Simulation summary

* non-crystalline As2Se3, one NH3 molecule: r2SCAN+rVV10 (remark: not checked against measurements; a learned potential made the glass; in some cells one of the path's saddles is unconfirmed, so the barrier may be too low, or a lower path may be missing, or counted from a lower form of the glass) median diffusion barrier over 5 cells (highest point on the lowest-barrier path through the glass, relative to the lowest-energy site) 1.13 eV, median ZPE-corrected diffusion barrier over 5 cells, from the most stable site to the highest point of the easiest path through the amorphous network 1.09 eV
* non-crystalline LaAlO3, one H2 molecule, at one cell's bottleneck, in a ring of 1 Al, 3 La and 4 O atoms, centred 1.83 Å from the nearest atom of the undisturbed glass, closest contact H to O 1.89 Å: r2SCAN on r2SCAN+rVV10 geometries (remark: not checked against measurements; a learned potential made the glass; for the intact gas, which may also react with the glass; a lower path may be missing; a structure isn't fully relaxed) migration energy Em (deepest site to the peak of the lowest-barrier path across the glass) 1.36 eV